tetragonal Ta2Nb3CN4 (1 1 0) (#139), 6.6 Å thin film by r²SCAN => density of states within about 0.2 eV of the Fermi level 0.558 states/eV per atom
CsCl-type LiAg (Pm-3m), (110) surface, 13.4 Å film by r²SCAN (remark: doubtful) => density of states within about 0.2 eV of the Fermi level 0.302 states/eV per atom
rhombohedral AgCuAl2 (11-20) (#160), 7.2 Å thin film by PBEsol => density of states within about 0.2 eV of the Fermi level 0.334 states/eV per atom
monoclinic ZrTi2N3 (1 0 0) (#12), 13.0 Å thin film by LDA => density of states within about 0.2 eV of the Fermi level 0.381 states/eV per atom
fluorite-type PtAl2 (#225) by PW91 => density of states within about 0.2 eV of the Fermi level 0.393 states/eV per atom, mean Fermi velocity 9.890 10⁵ m/s
GeGaSbTe4 (R3m) by optB88-vdW (remark: doubtful) => density of states within about 0.2 eV of the Fermi level 0.267 states/eV per atom
tetragonal TiAg (1 1 0) (#129), 4.0 Å thin film by LDA => density of states within about 0.2 eV of the Fermi level 1.285 states/eV per atom
monoclinic TaSnSe4 (#10), isolated sheet, 1-layer slab by LDA (remark: doubtful: the cell's symmetry or starting geometry may have kept it from a lower structure) => density of states within about 0.2 eV of the Fermi level 0.440 states/eV per atom